We ran a mean-field microkinetic model on r2SCAN+rVV10//rev-vdW-DF2 (worse than guessing on published processes) on thermal ALD of Ru on Ru(0001) from Ru(cymene)(tmm), then O2, then NH3 (doses: 10 Pa for 2 s then 100 Pa for 10 s then 100 Pa for 10 s, with 5 s purges, cymene: p-cymene, tmm: trimethylenemethane) (remark: this model missed its lab check; the model has no sink for the precursor's carbon, so any that stays limits growth; self-limited growth) and found that its net Ru growth per cycle (400 °C) is 1.6 atoms/nm².

We ran HSE06 + Boltzmann transport with a constant mean free path on Ba2Mg3Si4 [C2/m] (r²SCAN geometry, b < a < c setting) (remark: the same calculation in r2SCAN missed its lab check; a component's sign depends on the scattering that is assumed) and found that its ordinary weak-field Hall coefficient at 295 K (negative if electron-like) (averaged over directions) is 9.87 ×10⁻¹⁰ m³/C.

We ran binary-encounter-Bethe (BEB) theory on Hartree-Fock orbitals with an ωB97M-V threshold on gaseous InMe(vinyl) (name: methyl(vinyl)indium) (remark: not checked against measurements) and found that its peak total electron-impact ionization cross section is 12.4 Å² and its electron energy at the peak of the ionization cross section is 70 eV.

We ran ωB97M-V/SMD//B3LYP-D4 on the breaking of the W-O bond in a cluster model of WO3, WO2(OH)-OWO2OH, on reaction with H3PO4 in the aqueous phase (3 additional explicit water molecules, 1 M etchant, pathway in which the metal first binds the incoming group) (remark: this method missed its lab check; includes the metal's uptake of water; the metal may hold too few waters; forms with a further bridge, which can be much lower, were left out) and found that its electronic energy of the reactant complex relative to the separated reactants is -111.1 kJ/mol, its electronic energy of the first transition state relative to the separated reactants (W-O forms) is -110.3 kJ/mol, its electronic energy of the first intermediate relative to the separated reactants (with the bond whole and a new group other than water on the metal) is -118.7 kJ/mol, its electronic energy of the second transition state relative to the separated reactants (W-O forms) is -91.4 kJ/mol, its electronic energy of the second intermediate relative to the separated reactants (with the bond whole and a new group other than water on the metal) is -91.9 kJ/mol and its electronic energy of the product complex relative to the separated reactants is -71.3 kJ/mol.

When the breaking of the Ge-O bond in a cluster model of GeO2, Ge(OH)F2-OGe(OH)3, on reaction with F⁻ in the aqueous phase (extra explicit waters: 3, etchant: 1 M, mechanism: associative) is calculated with r2SCAN-D4/SMD//B3LYP-D4 (remark: this method missed its lab check), the Gibbs energy barrier at 25 °C (largest rise from the reactants or any minimum reached first) is 19.7 kJ/mol and the log10 of the Eyring rate per bond in s⁻¹ (25 °C, 1 mol/L of etchant) is 9.3.

We ran DD-PBE0 on HSE06 geometries on substitutional As on the N site (As_N) in AlN (charge +1, spin 1/2, about C3v symmetry, nucleus: Al with 4 N at 1.90 to 1.91 Å, 3.13 Å from the atom with the most spin) (remark: the isotropic part lacks core polarization) and found that its isotropic ²⁷Al hyperfine coupling a is 4.71 MHz and its axial ²⁷Al hyperfine coupling b (A∥ = a + 2b) is 0.21 MHz.

When the gas-phase dissociation Me-amd → CH3NC(CH3)NCH2 + H (parent molecule: the neutral radical of the N,N'-dimethylacetamidinato ligand) is calculated with B2GP-PLYP-D3(BJ)//ωB97X-D3(BJ) (remark: not checked against measurements), the bond dissociation energy at 0 K is 1.59 eV.

We ran HSE06 on H_i in a-Ga2O3 (mean over 15 sites with 1 Ga around the site, Fermi level at the conduction band minimum, against ½H2) (remark: a learned potential made the glass; not checked against measurements) and found that its formation energy (charge -1, counting only the hydride at -1) is 0.48 eV.

When MoF3_ads on molybdenum (110) is calculated with rev-vdW-DF2 (remark: some starts fell apart, so it may be short-lived), the shortest bond from adsorbate Mo to surface Mo is 2.54 Å, the shortest bond from adsorbate F to surface Mo is 2.10 Å and the longest Mo-F bond length within the adsorbate is 2.05 Å.

We ran ωB97X-D3(BJ) on gaseous GaMe2(tBu)⁻ (doublet, anion of: (tert-butyl)dimethylgallium) (remark: the ion is at best metastable) and found that its Hirshfeld charge on the Ga atom is 0.07 e, its Hirshfeld charge on each methyl ligand is -0.33 e, its Hirshfeld charge on the tert-butyl ligand is -0.41 e, its Hirshfeld spin population on the Ga atom is 0.70, its Hirshfeld spin population on each methyl ligand is 0.09 and its Hirshfeld spin population on the tert-butyl ligand is 0.13.

We ran r2SCAN+rVV10 on Hf(OMe)4 adsorbed on Si(100)-(2×1), with one H on each dimer atom (molecularly adsorbed at 0.85 per nm²) and found that its deformation energy of the surface is 0.01 eV, its deformation energy of the adsorbate is 0.10 eV, its interaction energy of the deformed adsorbate and surface is -0.59 eV and its nonlocal dispersion term of the adsorption energy is -0.41 eV.

When an Zn(0001) substrate with a pseudomorphic Rh coating (1-monolayer film) is calculated with r2SCAN+rVV10, the work function is 5.28 eV, the shortest distance from the first layer to substrate Zn is 2.56 Å, the Bader charge per atom of the first layer is -0.22 e, the magnitude of the top layer's Hirshfeld spin moment per atom is 0.00 μB and the top layer's d-band centre relative to the Fermi level is -1.85 eV.

When a surface Co atom (bonded to 9 Co, and to N and F of the adsorbate; 0.3 Å above the adsorbate-free surface's top heavy atom) beside reacted NF3 (split into N (on Co) and 3 × F (on Co)) on bare Co(0001) (coverage 1.19 per nm²) is calculated with r2SCAN+rVV10 (remark: other products may be lower), the shortest bond length Co-Co is 2.45 Å, the longest bond length Co-Co is 2.65 Å, the bond length Co-N (to the adsorbate) is 1.86 Å and the bond length Co-F (to the adsorbate) is 2.04 Å.

We ran ωB97M-V/SMD//B3LYP-D4 with no outer waters on [Cr(C3H4N2)(OH)(H2O)4]2+ (solvent: water) (octahedral, quartet, ligand bound by 1 ring N, protonated at ring N; ligand, in any protonation state: pyrazole) and found that its Wiberg bond order from Cr to the ligand's ring N is 0.43, its Wiberg bond order from Cr to hydroxide is 0.69, its lowest Wiberg bond order from Cr to water is 0.25 and its highest Wiberg bond order from Cr to water is 0.33.

When a bilayer of WSSe (Se-W-S from the bottom) on MoSe2 in AbA AcA stacking (stacking written from the bottom layer up, anion sites capitalized, lattice mismatch fully accommodated by strain) is calculated with HSE06-D3(BJ) on r2SCAN+rVV10 geometries (remark: not checked against measurements), the electrostatic potential step (vacuum above minus below) is -720.6 mV.

When substitutional Ge on the B site (Ge_B) in cubic BN (+1 charge state, excluding phonon scattering by free carriers) is calculated with HSE06 (partly with r2SCAN force constants) + T-matrix and Boltzmann transport (remark: the same calculation in r2SCAN missed its lab check on dopants that give free carriers; the defect's scattering is probably a little low; from a small supercell, whose images affect the defect strongly), the threshold defect concentration (lowering the lattice thermal conductivity at 300 K by 10%) is 2.7e+18 cm⁻³ and the threshold defect concentration (lowering the lattice thermal conductivity at 300 K by 50%) is 6e+19 cm⁻³.

When the aqueous cleavage of the Sn-O bond of Sn(OH)3-OGa(OH)2(H2O) (a cluster model of an oxide of In, Ga, Zn or Sn, such as IGZO or ITO) by H3PO4 (3 additional explicit water molecules, 1 M etchant, pathway in which the metal first binds the incoming group) is calculated with r2SCAN-D4/SMD//B3LYP-D4 (remark: this method missed its lab check; in ωB97M-V/SMD it lies below a neighboring minimum, so is no barrier from that side; includes the metal's uptake of water; the metal may hold too few waters; forms with a further bridge, which can be much lower, were left out), the Gibbs energy of the fourth transition state relative to the separated reactants (Sn-O breaks, 25 °C) is -49.9 kJ/mol.

When an interstitial H2 molecule in a-InGaZnO of composition In:Ga:Zn = 10:1:1 (void-adjacent site average, EF = E_CBM, vs. H2(g)) is calculated with HSE06 (relaxed in HSE06) (remark: a learned potential made the glass; not checked against measurements), the formation energy (charge 0, where H2 stays whole) is 0.28 eV.

When an isolated system of one neutral chromium atom and one neutral antimony atom (lowest-energy state found, with respect to the isolated atoms) is calculated with scalar-relativistic ωB97M-V (remark: not checked against measurements), the interaction energy (2.2 Å apart) is -0.840 eV and the interaction energy (2.4 Å apart) is -1.463 eV.

We ran RPA+rSE@PBEsol//r2SCAN+rVV10 on NH3 bound to hydroxylated monoclinic ZrO2(-111), areal density of bridging OH 4.5/nm² (molecularly adsorbed at 0.75 per nm²) (remark: not checked against measurements; a bond of the surface opens) and found that its adsorption energy (negative if bound) is -1.19 eV.

We ran r2SCAN-D4/SMD//B3LYP-D4 with 12 explicit outer waters on Hf(OH)4(H2O)2 + C2H8O7P2 = Hf(C2H5O7P2)(OH)(H2O)3 + 2 H2O (aqueous) (ligand, in any protonation state: 1-hydroxyethane-1,1-diphosphonate) (remark: not checked against measurements, and ωB97M-V/SMD's mean absolute error on binding constants is 1.8 log units) and found that its log10 of the equilibrium constant at 25 °C is 13.5.

We ran ωB97M-V//ωB97X-D3(BJ) on gaseous AlHMe⁻ (anion of: hydrido(methyl)aluminium) and found that its ground-state spin multiplicity is 1.

We ran r2SCAN on r2SCAN+rVV10 geometries on reacted TiCl4 (split into Cl3Ti (on Si and Ti) and Cl (on Ti)) on bare C54-TiSi2(001) (coverage 0.64 per nm²) (remark: the thin slab distorts; the surface is metastable, as it has a lower form; other products may be lower) and found that its work function with the adsorbate is 4.30 eV.

When the reaction N-Hf(NEtMe)3* + N2H4 → N-Hf(NEtMe)2(NHNH2)* + HNEtMe (co-reactant's ligand exchange; following N-H* + Hf(NEtMe)4 → N-Hf(NEtMe)3* + HNEtMe; the grafted Hf is bonded to one NH and one NH2 of the surface) on β-Si3N4(0001) surface with 6.0 NH2/nm² and 6.0 NH/nm² (1.50 nm² surface cell) is calculated with RPBE//r2SCAN+rVV10 (remark: r2SCAN+rVV10 missed its lab check on barriers; a higher saddle may lie on the way), the activation barrier (from the adsorbed state) is 1.30 eV, the transition-state energy (relative to the separated reactants) is 0.95 eV and the reverse barrier (from the adsorbed products) is 0.45 eV.